Compound & Space group & System & Theory & Bader charge on Er for defect charge state q = 0 [e] & Bader charge on Er for defect charge state q = -2 [e] \\
\hline
Aurivillius-phase SrBi2Ta2O9 & Cmc21 & Er on Ta's site & DFT-r2SCAN & 2.20 & 2.18 \\